Computed values

An ordered monolayer of the alcohol C18H38O (R-OH → RO* + ½ H2, R = octadecyl) on bare Mo(110) (4.09 molecules per nm², 2 per cell) was studied in rev-vdW-DF2 (remark: this kind of calculation missed its lab check), where its coating thickness t (highest atom of the surface before coating to highest atom of the monolayer, H ignored) equals 18.3 Å.
Y on Si's site in alpha-Si3N4 [P31c] (on the 6c site with 4 N neighbours at a mean 1.74 Å) was studied in r2SCAN, where its net atomic charge of Y from Bader analysis, defect charge state +2 equals 2.13 e, its net atomic charge of Y from Bader analysis, defect charge state 0 equals 2.10 e and its net atomic charge of Y from Bader analysis, defect charge state -1 equals 2.03 e.
the gas-phase dissociation dioxane → C4H7O2 (SMILES [CH]1COCCO1) + H (parent molecule: 1,4-dioxane) was studied in ωB97M-V//ωB97X-D3(BJ) (remark: not checked against measurements), where its bond cleavage energy at 0 K equals 4.08 eV.
An In atom (bonded to 6 O at 2.10 to 2.36 Å) in amorphous In-Zn oxide (In:Zn = 1:1) (defect-free, quenched sample 1) was studied in r2SCAN with semicore states (remark: such values missed their lab check, which had only other elements; a learned potential made the glass; the sign means little, as η is near 1), where its C_Q(¹¹⁵In) equals 172 MHz.
Within ωB97X-D3(BJ), gaseous SnOF2⁻ (doublet, anion of: difluorooxotin) is found to have a zero-point energy of 0.127 eV.
Within HSE06 (relaxed in HSE06) + transition-state theory with r2SCAN prefactors, an O vacancy in amorphous In-Ga-Zn oxide (In:Ga:Zn = 1:1:2) (162-atom sample no. 8) (remark: a learned potential made the glass; not checked against measurements; corrected for the glass's own relaxation) is found to have an effective activation energy of defect diffusion, charge state +2, 100 to 400 °C of 0.98 eV and a log D0 (base 10, D0 in cm²/s) from the Arrhenius relation D = D0 exp(-Ea/kT), q = +2, 100 to 400 °C of -2.4.
Within HSE06 on r2SCAN+rVV10 geometries, vacancy-compensated Ca-doped Pca2₁ ZrO2, Ca on 3.12% of cation sites and vacancies on 1.56% of O sites (stress-free, one quasi-random Zr31CaO63 cell) (remark: not checked against measurements) is found to have a computed electronic band gap (counting any defect levels) of 5.02 eV.
Within ωB97M-V//ωB97X-D3(BJ), the gas-phase dissociative electron attachment e⁻ + SnMe3(CH2tBu) → SnMe2(CH2tBu)⁻ + CH3 (remark: not checked against measurements) is found to have an Eth (thermochemical, 0 K) of 1.32 eV.
The reaction NH2(surface) + HF(g) → F(surface) + NH3(g) on AlN(0001) with every outermost Al singly capped (NH2:NH3 = 3:1), following NH2 → F ligand exchange at 9.0 nm⁻² (1.00 nm² cell) was studied in RPBE//r2SCAN+rVV10 (remark: not checked against measurements; the polar slab has an unscreened field), where its mean energy change of the reaction on going from zero to this coverage equals -1.58 eV and its mean energy change of the reaction on going from 6.0 nm⁻² to this coverage equals -1.25 eV.
An H atom (of a hydroxyl; nearest O at 1.011 and 1.63 Å; its O has In at 2.10 Å (which has 5 O), Ga at 2.22 Å (5 O), In at 2.28 Å (7 O)) at interstitial H (charge -1; as a hydroxyl; nearest metals In at 2.4 Å, Zn at 2.5 Å, Ga at 2.6 Å, Zn at 2.9 Å and In at 3.0 Å) in amorphous-phase InGaZnO4 was studied in r2SCAN (remark: such values missed their lab check, which had only other elements; a learned potential made the glass; the structure isn't a minimum in HSE06; it may ionize in a larger cell; metals trap two of the electrons, and in HSE06 such forms are almost never as stable as charge +1), where its ²H quadrupole coupling constant C_Q equals 0.171 MHz and its quadrupole asymmetry parameter η equals 0.12.
Pd–vacancy pair on the Si sublattice in orthorhombic palladium monosilicide (PdSi) [Pnma] was studied in RPBE (remark: not checked against measurements), where its association energy (Si vacancy and Pd on Si's site, positive = bound) equals -0.15 eV.
Within CCSD(T)//ωB97X-D3(BJ), OAc⁻ formation via the gas-phase ion-pair process Al(OAc) + e → OAc⁻ + Al⁺ + e (remark: not checked against measurements) is found to have an Eth (thermochemical, 0 K) of 8.15 eV.
an isolated pair of neutral Rb and Sb atoms (lowest electronic state found, spin-unrestricted) was studied in scalar-relativistic r2SCAN, where its N↑ − N↓ at 0.7 Å separation equals 0.00, its N↑ − N↓ at 0.8 Å separation equals 0.00, its N↑ − N↓ at 0.9 Å separation equals 0.00, its N↑ − N↓ at 1 Å separation equals 0.00, its N↑ − N↓ at 1.1 Å separation equals 0.00 and its N↑ − N↓ at 1.2 Å separation equals 0.00.
Within LAK on r2SCAN geometries, InAs (F-43m) with Ge on 3.7% of the As sites (6.6×10²⁰ cm⁻³) (periodic array of neutral dopants, at the undoped r2SCAN+rVV10 lattice, no spin-orbit coupling) (remark: not checked against measurements) is found to have an energy difference between the valence band edge and the Fermi level (Ev − EF) of 0.191 eV and an εc − εF of 0.703 eV.
Al-terminated Os2Al3-type Os2Al3(001) with a flat, clean surface (cut with its top layer 1.26 Å above the next (Os) layer, primitive surface cell) was studied in r2SCAN (remark: not checked against measurements), where its probability of electron reflection into another band equals 0.00.
Within HISS, interstitial H (H_i) in zinc-blende Si0.5Ge0.5 [F-43m] (an ordered alloy, net spin 1 μB at charge 0 and 0 μB at charge -1) (remark: one charge is never the lowest (negative U); such values missed their lab check) is found to have a vertical emission energy for radiative electron capture at charge state 0 of 0.69 eV, a vertical optical transition energy for electron ionization at q = -1 of 1.14 eV, a vertical transition energy for radiative hole capture, initial charge state -1 of 0.21 eV and a vertical excitation energy from the VBM to the defect level, initial charge state 0 of 0.66 eV.
the surface reaction CH3C(C)C(C)CHCHCC(ads) + O(ads) → CH2C(C)C(C)CHCHCC(ads) + OH(ads) on Ru(0001) was studied in RPBE//rev-vdW-DF2, where its activation energy relative to the separately adsorbed reactants equals 1.45 eV.
oxygen vacancy with 2 incorporated hydrogen atoms near the interface of amorphous SiO2 on amorphous InGaZnO4 (5.6 Å into the amorphous SiO2 from interface 1) was studied in HISS (remark: one site in one model; not checked against measurements), where its binding energy against dissociation into 2 free H atoms (positive = bound), with charge +2 conserved equals 5.31 eV, its binding energy against dissociation into 2 free H atoms (positive = bound), with charge +1 conserved equals 4.28 eV, its binding energy against dissociation into 2 free H atoms (positive = bound), with charge 0 conserved equals 5.09 eV and its total binding energy with respect to 2 isolated H atoms (positive = stable), Fermi level at the a-InGaZnO4 conduction band edge equals 5.31 eV.
atomic Br adsorbed on bare CoSi2(111), ending in a Si-Co-Si trilayer (coverage 0.91 per nm²) was studied in vdW-DF2 (remark: not checked against measurements), where its E_ads (negative for stable adsorption) equals -2.35 eV and its ΔE_ads relative to ½ Br2(g) equals -1.29 eV.
Within RPBE, the exchange of a host Rh atom with a neighboring Rh vacancy in orthorhombic Rh2 Si1 [Pnma] (2.8 Å jump with fractional vector -0.37, 0, 0.27, from the 4c Rh site whose nearest neighbor is Si at 2.47 Å to the 4c Rh site whose nearest neighbor is Si at 2.39 Å) (remark: not checked against measurements) is found to have a migration barrier of 1.20 eV and a migration energy of the reverse jump, Em,rev of 1.22 eV.
a free pair of neutral oxygen and manganese atoms (lowest electronic state found, relative to the separate atoms) was studied in scalar-relativistic Hartree-Fock (remark: not checked against measurements), where its interaction energy at a separation of 0.125 Å equals 9833.6 eV, its interaction energy at a separation of 0.15 Å equals 7148.5 eV, its interaction energy at a separation of 0.2 Å equals 4082.5 eV, its interaction energy at a separation of 0.25 Å equals 2523.4 eV, its interaction energy at a separation of 0.3 Å equals 1669.2 eV and its interaction energy at a separation of 0.35 Å equals 1165.0 eV.
hexagonal Al5 W1 [P6322] ((10-11) top surface, current along [-12-10], single crystal with fully diffuse surfaces) was studied in r2SCAN + a Boltzmann size-effect model (remark: not checked against measurements; its bulk resistivity comes from a calculation that missed its lab check), where its electrical resistivity at T = 295 K for a square cross-section interconnect line with 5 nm width equals 48.9 μΩ cm, its electrical resistivity at T = 295 K for a square cross-section interconnect line with 10 nm width equals 29.9 μΩ cm and its electrical resistivity at T = 295 K for a square cross-section interconnect line with 20 nm width equals 20.0 μΩ cm.
the gas-phase dissociation GaMe2(PH3) → GaMe(PH3) + CH3 was studied in B2GP-PLYP-D3(BJ)//ωB97X-D3(BJ) (remark: not checked against measurements), where its bond cleavage energy at 0 K equals 1.54 eV.
Within r2SCAN, an O atom (bonded to 2 In and 1 Ga; 2.88 Å from the defect) at an O vacancy (charge +2; the missing O was bonded to 2 In and 2 Ga; nearest metals In at 2.1 Å, Ga at 2.4 Å, Ga at 2.5 Å, In at 2.5 Å and Ga at 3.6 Å) in amorphous ternary oxide containing indium and gallium in a mole ratio of 1 to 2 (remark: such values missed their lab check; a learned potential made the glass) is found to have a nuclear quadrupole coupling constant C_Q of ¹⁷O of 5.30 MHz and a quadrupole asymmetry parameter η of 0.37.